First-principles data

Calculations on Pd₃Zn [I4/mmm] with DFT-HSE06 yield a mean atomic volume of 14.7 Å³/atom.